DFT results

- Ru(0001), with a quarter layer of O in hcp hollows (2×2), gain peak (mostly the antisymmetric C-H stretch of CH3 bonded to In) in the infrared difference spectrum (after less before, reacting groups only, field normal to the surface, 20 cm-1 line width) of the step InMe3 → InMe2* + Me*, 1.0 nm² cell: r²SCAN+rVV10 (remark: such values missed their lab check in r2SCAN+rVV10; the product may have lower forms) harmonic frequency 3136 cm-1
- (101)-oriented alpha-cristobalite SiO2 with 4.9 Q3 Si-OH surface sites per nm², band of the rock of SiH3 bonded to O (2 modes per cell) at the reacting site after the step O-H* + SiH3(NiPr2) → O-SiH3* + HNiPr2, 1.6 nm² supercell: DFT (PBEsol) (remark: such values missed their lab check in r2SCAN+rVV10; another conformer than in r2SCAN+rVV10; the product may have lower forms; less sure, as it couples to atoms that were held) intensity-weighted harmonic frequency ΣI_iω_i/ΣI_i 704 cm-1
- Ge(100)-(2×1) surface made up of H–Ge–Ge–SH dimers with all SH groups on one side of the row, band of the Mo-O stretch of O bonded to Mo (the higher in wavenumber of 2 such; one mode per cell) at the reacting site after the step S-H* + MoO2Cl2 → S-MoO2Cl* + HCl, 1.3 nm² supercell: DFT (PBEsol) (remark: the product may have lower forms) harmonic frequency 991 cm-1
- clean Al(111), band of the rock of CH3 bonded to N (the 3rd highest in wavenumber of 4 such; 2 modes per cell) at the reacting site after the step SiMe3(NMe2) → SiMe3* + NMe2*, 1.1 nm² supercell: DFT (PBEsol) (remark: such values missed their lab check in r2SCAN+rVV10; the product may have lower forms) intensity-weighted harmonic frequency ΣI_iω_i/ΣI_i 1035 cm-1